We ran r2SCAN+rVV10 on bismuth telluride (space group Fd-3m) and found that its net magnetic moment μ is 0.00 Bohr magnetons per atom. We ran r²SCAN on a (011) slab of Ge6 In14 Pd1 S28 (space group P-1) and found that its γ_surf is 0.26 J/m². When Al1 K1 Te2 (space group R3) is calculated with r2SCAN+rVV10, the ρ is 3.27 g/cm³, the ΔE vs. competing phases is 141 meV/atom and the cohesive energy is 3.23 eV per atom. When an interstitial hydrogen atom (H_i) in In1 Li1 Te4 Zn2 (space group I-42m) is calculated with r2SCAN+rVV10, against HSE06's band edges, the donor transition level below the conduction band minimum is 1.14 eV, the acceptor level position above Ev is 1.12 eV, the energy separation between the deepest defect level and the nearest band edge is 1.12 eV and the defect formation energy of interstitial hydrogen in the +1 charge state for EF at the top of the valence band is 1.02 eV.